Q: What does GGA-PBEsol give for LaScNb2Si2 (lanthanum scandium niobium silicide) (#46) (remark: doubtful: it relaxed to a cell whose proportions differ from the given one's by over 8%)?
A: The E_form is -0.58 eV atom⁻¹.

Q: What does GGA-PBEsol give for DyTi2InGa3 intermetallic (#42) (shear strain of +5.4% between the [001] and [010] directions) (remark: doubtful: the cells may be in different spin or electronic states, so their differences needn't come from the stated change)?
A: The net spin moment is 0.66 μB per atom.

Task: estimate the PET-OMat-S+D3(BJ) (machine-learned potential) result for Mg4Hg4S7Se (#156).
Answer: lowest Γ-point phonon frequency excluding acoustic modes (imaginary reported as negative) 15.82 1/cm

Task: estimate the r²SCAN result for BAl6P2As5 (#44) ((001) plane strained biaxially by -0.5%).
Answer: a 3.842 angstrom, b 3.851 angstrom, unit-cell edge length c 39.16 angstrom, volumetric mass density 3.492 g cm⁻³, nearest-neighbor distance averaged over all atoms 2.362 angstrom and minimum first-shell distance around Al 2.362 angstrom

Q: What does HSEsol give for MgMnO2 (magnesium manganese oxide) (#11)?
A: The theoretical Eg is 3.71 eV.

Task: estimate the PET-OMAD-S (machine-learned potential) result for Pt6GeSi2 (#69) ((001) plane strained biaxially by +0.8%).
Answer: total energy per atom referenced to zero strain 1.981 meV atom⁻¹ and mean in-plane stress σ∥ (positive = tensile) 2.591 GPa

Task: estimate the HSE06 result for Fr3HI2 (#164).
Answer: c33 12.75 GPa, c44 6.34 GPa, Voigt-Reuss-Hill Poisson ratio ν_VRH 0.297, longitudinal wave velocity of the polycrystalline aggregate 1.616 km s⁻¹, vt (polycrystal) 0.868 km s⁻¹ and θD from elastic constants 76.56 K

Task: estimate the GGA-PBEsol result for CoS (cobalt sulfide) (#194).
Answer: density of states within about 0.4 eV of the Fermi energy 0.942 states/eV per atom

Q: What does PET-OMat-S (machine-learned potential) give for Cu2CoGeTe4 (#121) (remark: not the ground state; without LO-TO splitting)?
A: The ω_max(Γ) is 216 1/cm.

Task: estimate the MACE-MPA-0 (machine-learned potential) result for Hf2NbAl intermetallic (#63).
Answer: bulk modulus K 140 GPa

Task: estimate the r2SCAN+D3(BJ) result for C18H10S4 (#2).
Answer: volumetric mass density 1.530 g cm⁻³, nearest-neighbor distance averaged over all atoms 1.239 angstrom, a 7.266 angstrom, b 7.273 angstrom, unit-cell edge length c 8.130 angstrom and mean first-shell distance ⟨R⟩ for the S site 1.714 angstrom

Task: estimate the GGA-PBEsol result for Sn3Cd3SSe5 (P3m1).
Answer: conduction-band effective mass 0.21 mₑ

Q: What does HLE17 give for In2AlSb3 (indium aluminum antimonide) (#63) (remark: doubtful: the cells may differ in a second way, such as a distortion that only some of them made, so their differences needn't come from the stated change)?
A: The density of states within about 0.4 eV of the Fermi energy is 0.438 states/eV per atom.

Task: estimate the HSE06 result for WIrCoCu intermetallic (#216) (under an applied pressure of 4 GPa).
Answer: theoretical Eg 0.00 eV

Task: estimate the r²SCAN result for SiCP2 (#10) (remark: doubtful).
Answer: ΔE vs. Pmn21 order 29.66 meV atom⁻¹

Q: What does HSE06+D3 give for C6H4BrNO2 (#2) (under an applied pressure of 1.5 GPa) (remark: doubtful)?
A: The conduction-band effective mass is 1.22 mₑ.

Q: What does r²SCAN give for Sr4AuAg3 intermetallic (#25) (using the Sr4AuZn3 cell parameters)?
A: The bulk modulus K is 35 GPa.

Q: What does PET-MAD-S 1.6 (machine-learned potential) give for Ba2Ag3Se2S2 (I4/mmm)?
A: The E_form is -1.14 eV atom⁻¹.

Q: What does HISS give for Cs2Ge2Se5 (#14)?
A: The conduction-band effective mass is 0.44 mₑ.

Q: What does vdW-DF-cx give for Y2Sc2BiSe3 (yttrium scandium bismuth selenide) (#65) (using the Y2Sc2BiTe3 cell parameters)?
A: The theoretical Eg is 0.00 eV.

Q: What does PET-OMat-S (machine-learned potential) give for Fe3Al intermetallic (#225)?
A: The volume per atom is 11.7 Å³ per atom.

Q: What does GLLB-SC give for Kr (#225) (under an applied pressure of 4 GPa) (remark: doubtful)?
A: The hole conductivity effective mass (directional harmonic mean) is 1.310 mₑ.

Q: What does PET-OMat-S (machine-learned potential) give for Pd2VMo2Se10 (palladium vanadium molybdenum selenide) (#164) (remark: doubtful: it includes the strain energy of another functional's geometry)?
A: The E_form is -0.35 eV atom⁻¹.

Q: What does GGA-PBEsol give for Li2CoCrO4 (lithium cobalt chromium oxide) (#12) (uniaxial strain ∥ [001]: +1.5%)?
A: The a is 9.546 angstrom, the b is 2.816 angstrom, the unit-cell edge length c is 4.987 angstrom, the volumetric mass density is 4.747 g cm⁻³, the nearest-neighbor distance averaged over all atoms is 1.963 angstrom and the minimum first-shell distance around O is 1.922 angstrom.

Task: estimate the r²SCAN result for Ta6Mo (I4/mmm) (at 1.5 GPa).
Answer: density of states within about 0.2 eV of the Fermi energy 1.129 states/eV per atom

Q: What does GGA-PBEsol give for CoAu2PdIn intermetallic (#156)?
A: The volume per atom is 17.4 Å³ per atom.

Task: estimate the GGA-PBEsol result for La2Co2SiGeP2 (#11) (NSP calculation).
Answer: a 8.078 angstrom, b 4.037 angstrom, unit-cell edge length c 9.105 angstrom, volumetric mass density 6.244 g cm⁻³ and nearest-neighbor distance averaged over all atoms 2.441 angstrom

Q: What does revTPSS give for Ge3Si4C3 (R3m) (remark: doubtful: it includes the strain energy of another functional's geometry)?
A: The E_form is 0.42 eV atom⁻¹.

Q: What does rSCAN give for ZrHf2Al4 intermetallic (#139)?
A: The volume per atom is 18.9 Å³ per atom.

Q: What does WC give for NbAu6Ni intermetallic (#123) (remark: doubtful: a missing or small moment may come from starting with too little spin, or none)?
A: The maximum site-projected spin moment is 0.000 Bohr magnetons.

Q: What does r2SCANh give for Hg4ZnSeTe4 (R3m)?
A: The theoretical Eg is 0.00 eV.

Task: estimate the GGA-PBEsol result for Cs5CoSeO2 (#123).
Answer: bulk modulus K 21 GPa